Calculated properties

* OH–Si(111) with one OH on every atop site, band of the Si-O stretch of OH bonded to Si (the higher in wavenumber of 2 such; one mode per cell) at the reacting site before the step O-H* + HfCl4 → O-HfCl3* + HCl, 1.2 nm² surface cell: PBEsol (remark: an idealized termination) mean length of the stretching bonds 1.680 Å
* the reaction Si3H8* → SiH3SiH2SiH2* + H* on Sc/Si-terminated ScSi(010) (axes c < a < b): RPBE//rev-vdW-DF2 (remark: not checked against measurements; an adsorbate has partly split) reaction energy (each species adsorbed separately) -0.34 eV
* bixbyite In₂O₃, complex formed by a C-for-O substitution and a Sn-for-In substitution, charge 0, spin 1/2, on the In site with 6 O at a mean 2.18 Å, about C1 symmetry, nucleus: In with 5 O at 2.12 to 2.29 Å and 1 C at 2.40 Å, 2.4 Å from the atom with the most spin: HSE06 (remark: the isotropic part lacks core polarization) principal ¹¹⁵In hyperfine value (smallest in size) 391 MHz, principal ¹¹⁵In hyperfine value (middle in size) 395 MHz, principal ¹¹⁵In hyperfine value (largest in size) 526 MHz
* bare tetragonal SrTiO3(001), SrO-ended, etch step CF3I(g) → CF3 (on 1 O and 2 Sr) + I (on 2 Sr), with the surface's Ti-O, Sr-O and Sr-O parted (CF3I breaking its C-I bond), 1.21 nm² cell: r2SCAN+rVV10 (remark: not checked against measurements) adsorption energy before reaction (negative if bound) -0.95 eV, reaction energy (from the separated reactants to the product) -3.68 eV
* β-Si₃N₄, complex formed by a C-for-Si substitution and a C-for-Si substitution, ground-state structure at each charge state q: HSE06 (remark: the pair may not be bound; the supercell may bias an open shell's anisotropy; not checked against measurements) transition level above the valence band top at a hydrostatic volume change of -1.5% (+1/0) 1.470 eV, transition level above the valence band top at a hydrostatic volume change of +1.5% (+1/0) 1.209 eV, transition level above the valence band top at -2% biaxial strain in the (001) plane (+1/0) 1.333 eV, transition level above the valence band top at +2% biaxial strain in the (001) plane (+1/0) 1.316 eV, transition level above the valence band top at -1% strain under uniaxial stress along [100] in the most favourable orientation (+1/0) 1.387 eV, transition level above the valence band top at +1% strain under uniaxial stress along [100] in the most favourable orientation (+1/0) 1.406 eV
* RhSi (space group Pnma, #62), vacancy-assisted vanadium migration, at a Rh lattice site with a paired Rh vacancy, cell axes ordered b < a < c: RPBE on r2SCAN geometries (remark: the same calculation in r2SCAN missed its lab check; an upper bound) activation energy of diffusion at a fixed vacancy concentration 2.47 eV
* second intermediate in the aqueous cleavage of the Si-O bond of Si(OH)F2-OH by HF with H3PO4, 3 further explicit waters, etchant at 1 mol/L, its parts already together, associative path; at this point: adduct: B3LYP-D4/C-PCM Si-O distance (bond to the leaving group) 1.825 Å
* O_i near the SiO₂/Si-strained Si₀.₇₅Ge₀.₂₅(001) interface, on the a-SiO₂ side, 2.4 Å from interface 1, bonds to Si: 2 at charge 0, 2 at charge -2: r2SCAN (remark: one site in one model; the defect moves or rebonds away from this site; its depth differs with its charge; the same calculation in HSE06 missed its lab check) transition level above valence band of Si0.75Ge0.25 (-1/-2) 0.43 eV
* RuAl(110)-supported Re_5 cluster (bare support), lowest in energy among the flat-lying isomers: PBEsol shortest Re-Re distance within the cluster 2.37 Å, shortest distance to a surface Ru atom 2.31 Å, net Bader charge on the cluster -1.39 e, net Hirshfeld spin moment on the cluster 0.0 μB, adhesion energy against the free cluster frozen in this shape (positive if bound) 18.94 eV
* Mo/o-Hf₀.₅Zr₀.₅O₂/Mo stack in short circuit ((001)-oriented Pca2_1 film, (110)-oriented metal), 8 cation planes thick, ordered alloy, bcc Mo strained to fit the film, abrupt single-domain model, polarization counted from cubic fluorite, with Ti in place of the metal of the electrode's first plane at its top interface, polarized toward the top interface, at the interface that the polarization points away from: r2SCAN+rVV10 (remark: not checked against measurements) areal density of contacts from the film's Hf to the electrode's Mo 13.9 per nm², shortest length of contacts from the film's Hf to the electrode's Mo 2.93 Å, mean length of contacts from the film's Hf to the electrode's Mo 3.43 Å
* (100)-oriented Si₀.₅Ge₀.₅ (2×1 surface reconstruction, termination of 1 Cl/dimer atom), one impact of a neutral 25 eV Xe atom, normal incidence at 0 K, aimed 0.1 Å off the highest Si, the path missing an Cl 1.9 Å above the top by 0.64 Å and a top-level Si by 0.10 Å, z measured downward from the host's highest atom, negative above it: r2SCAN molecular dynamics (remark: one trajectory, not a mean) kinetic energy of the slab (at 63.2 fs) 13.77 eV, kinetic energy of the slab (at 82.7 fs) 12.74 eV, kinetic energy of the slab (at 210.9 fs) 5.81 eV, kinetic energy of the slab (at 336.9 fs) 5.49 eV, kinetic energy of the slab (at 456.9 fs) 4.95 eV, kinetic energy of the slab (at 612.9 fs) 4.29 eV
* one adsorbed Zn atom at a B-type step (triangular, {111}-like step face) on Zn(0001): r2SCAN+rVV10 (remark: this method missed its lab check on barriers) hopping barrier on the upper terrace 0.025 eV, hopping barrier along the step's foot 0.278 eV, barrier for descending the step by a hop, from its upper edge 0.001 eV, Ehrlich-Schwoebel barrier by a hop (descent saddle less terrace saddle) -0.021 eV, barrier for descending the step by exchange, from its upper edge 0.052 eV, Ehrlich-Schwoebel barrier by exchange (descent saddle less terrace saddle) 0.030 eV
* splitting of Si(OH)F₂-OSi(OH)₃ (model cluster for SiO₂) at its Si–O bond by the OH⁻ anion together with the N(CH₃)₄⁺ cation in aqueous medium, 1 M pre-complexed etchant, +3 explicit H2O, associative route: ωB97M-V/C-PCM//B3LYP-D4 (remark: this method missed its lab check) Gibbs energy barrier at 25 °C (largest rise from the reactants or any minimum reached first) 69.6 kJ/mol, log10 of the Eyring rate per bond in s⁻¹ (25 °C, 1 mol/L of preassociated etchant) 0.6
* SiH₃SiH₂SiH₂ on CoSi₂(111) with Si termination and an Co precoverage of 5.4 per nm², supercell area of 1.12 nm²: rev-vdW-DF2 (remark: an adsorbate has partly split) shortest bond from adsorbate Si to surface Co 2.21 Å, shortest bond from adsorbate Si to surface Si 2.73 Å, shortest bond from adsorbate H to surface Co 1.52 Å, longest Si-H bond length within the adsorbate 1.83 Å, longest Si-Si bond length within the adsorbate 2.86 Å
* surface reaction HCOOH(ads) → HCO(ads) + OH(ads) on CO-covered Mo(321) (9.0 CO per nm²), supercell area of 1.11 nm²: optB88-vdW//rev-vdW-DF2 (remark: not checked against measurements; the surface itself rearranges; the layer rearranges into a higher form than its reference, and a lower one may exist; the layer has a lower arrangement that the search missed; the search may have missed a lower arrangement of the layer) reaction energy (each species adsorbed separately) -1.27 eV
* the reaction Ir(C2H4)2* → Ir(C2H4)* + C2H4* on Ir(100): rev-vdW-DF2 (remark: this method puts whole depositions too far uphill; a bond is so stretched that an adsorbate may be little more than its pieces) reaction energy (each species adsorbed separately) -0.24 eV